Computed values

When the (10-10) surface of Zr5AlSb3 (P63/mcm) is calculated with DFT-r2SCAN, the E_vac − EF is 4.13 eV.
We ran DFT-PBEsol on the (001) facet of orthorhombic SnSrO3 (Pnma) and found that its E_surf is 1.27 J/m2.